Crystal & System & Functional & Remark & Result \\
\hline
dried a-SiO$_{2}$ slab with a free OH coverage of 1.4 nm⁻² and strained Si exposed at the surface & C atom (in C3H7Cl2Si; bonded to 3 H and C) of reacted Si(nPr)Cl3 (split into C3H7Cl2Si (on O) and Cl (on Si)), adsorbate coverage of 0.69 per nm² & HSE06 ΔSCF on r2SCAN+rVV10 geometries & its lab check passed, but had no case like this; one small patch, and a learned potential made the glass; the surface is metastable, as it has a lower form; other products may be lower & C 1s XPS peak position on a binding-energy scale zeroed at the adsorbate-free surface's vacuum level and calibrated with one measured line 290.46 eV \\
Si-terminated bare CoSi$_{2}$(111) surface (outermost trilayer Si-Co-Si) & C atom (in C2H5Al; bonded to 3 H and C) of reacted AlEt3 (split into C2H5Al (on Co and Si) and 2 × C2H5 (on Si)), adsorbate coverage of 0.91 per nm² & RPBE ΔSCF on r2SCAN+rVV10 geometries & its lab check passed, but had no case like this; other products may be lower & Fermi-referenced C 1s XPS binding energy calibrated to a single measured peak 284.40 eV \\
pristine ruthenium (0001) substrate & C atom (bonded to 2 H, O and C; one of 4 alike) of intact adsorbed Si(OEt)4, adsorbate coverage of 0.99 per nm² & PBEsol ΔSCF on r2SCAN+rVV10 geometries & its lab check passed, but had no case like this; the hole is probably overscreened in this small cell & Fermi-referenced C 1s XPS binding energy calibrated to a single measured peak 286.66 eV \\
monoclinic HfO$_{2}$(-111) hydroxylated to 2.3 bridged and 2.3 terminal OH groups/nm² & C atom (bonded to 2 H, C and I) of intact adsorbed EtI, adsorbate coverage of 0.76 per nm² & r2SCAN ΔSCF on r2SCAN+rVV10 geometries & its lab check passed, but had no case like this & C 1s XPS peak position on a binding-energy scale zeroed at the adsorbate-free surface's vacuum level and calibrated with one measured line 290.81 eV \\
Si(100)-(2×1) with every dimer capped by one OH and one H, the OH groups aligned on one side of the row & C atom (in C7H6O; bonded to H, O and C, and to Si of the surface) of reacted benzaldehyde (inserted into a surface Si-Si bond), adsorbate coverage of 0.85 per nm² & HSE06 ΔSCF on r2SCAN+rVV10 geometries & its lab check passed, but had no case like this; other products may be lower & C 1s XPS peak position on a binding-energy scale zeroed at the adsorbate-free surface's vacuum level and calibrated with one measured line 290.25 eV \\
pristine TiN(100) & C atom (bonded to 4 C) of intact adsorbed tBuCOOH, adsorbate coverage of 0.86 per nm² & RPBE ΔSCF on r2SCAN+rVV10 geometries & its lab check passed, but had no case like this; at best metastable, as a reacted form is lower; the hole is probably overscreened in this small cell & Fermi-referenced C 1s XPS binding energy calibrated to a single measured peak 286.19 eV \\
bare, unpassivated (0001) surface of the α polymorph of Al$_{2}$O$_{3}$ & C atom (bonded to 2 F and 2 C; one of 4 alike) of intact adsorbed octafluorocyclobutane, adsorbate coverage of 0.73 per nm² & HSE06 ΔSCF on r2SCAN+rVV10 geometries & its lab check passed, but had no case like this; less sure, as electrons probably drifted into a level that the hole pulls down & C 1s XPS peak position on a binding-energy scale zeroed at the adsorbate-free surface's vacuum level and calibrated with one measured line 297.30 eV \\
pristine copper (111) substrate & C atom (in C2H5S; bonded to 2 H, C and S) of the adsorbed product of the step EtSH → SEt* + H* (EtSH dissociates at a bond to H), adsorbate coverage of 1.14 per nm² & RPBE ΔSCF on r2SCAN+rVV10 geometries & its lab check passed, but had no case like this; the product may have lower forms & Fermi-referenced C 1s XPS binding energy calibrated to a single measured peak 284.59 eV \\
pristine molybdenum (110) substrate & C atom (in C10H9ClHf; bonded to H, 2 C and Hf; one of 7 alike) of reacted HfCp2Cl2 (split into C10H9ClHf (on Mo), H (on Mo) and Cl (on Mo)), adsorbate coverage of 0.89 per nm² & r2SCAN ΔSCF on r2SCAN+rVV10 geometries & its lab check passed, but had no case like this; other products may be lower & Fermi-referenced C 1s XPS binding energy calibrated to a single measured peak 285.04 eV \\
a-Si$_{3}$N$_{4}$ with 4.3 NH$_{2}$/nm² and 4.3 NH/nm² & C atom (in C4F5; bonded to 2 F and C) of reacted hexafluorobutadiene (split into C4F5 (on N) and F (on Si)), adsorbate coverage of 0.86 per nm² & PBEsol ΔSCF on r2SCAN+rVV10 geometries & its lab check passed, but had no case like this; one small patch, and a learned potential made the glass; the surface is metastable, as it has a lower form; other products may be lower; less sure, as electrons probably drifted into a level that the hole pulls down & C 1s XPS peak position on a binding-energy scale zeroed at the adsorbate-free surface's vacuum level and calibrated with one measured line 293.48 eV \\
pristine iridium (111) substrate & C atom (in C2H6ClSi; bonded to 3 H and Si; one of 2 alike) of reacted SiMe2Cl2 (split into C2H6ClSi (on Ir) and Cl (on Ir)), adsorbate coverage of 0.98 per nm² & r2SCAN ΔSCF on r2SCAN+rVV10 geometries & its lab check passed, but had no case like this; other products may be lower & Fermi-referenced C 1s XPS binding energy calibrated to a single measured peak 283.41 eV \\
gaseous toluene & C atom (bonded to 3 C), free gas-phase molecule & PBEsol ΔSCF on r2SCAN+rVV10 geometries & - & binding energy E$_{b}$ of the carbon 1s level with respect to the vacuum level on a scale anchored to one measured peak 290.49 eV; C 1s core-level shift with respect to C bound to 4 H atoms in gaseous CH$_{4}$ -0.35 eV \\
pristine RuAl(110) & C atom (in C2CoNO3; bonded to O and Co, and to 2 Ru and Al of the surface) of reacted Co(CO)3(NO) (split into C2CoNO3 (on Al and Ru) and CO (on Ru)), adsorbate coverage of 1.00 per nm² & r2SCAN ΔSCF on r2SCAN+rVV10 geometries & its lab check passed, but had no case like this; other products may be lower & Fermi-referenced C 1s XPS binding energy calibrated to a single measured peak 285.30 eV \\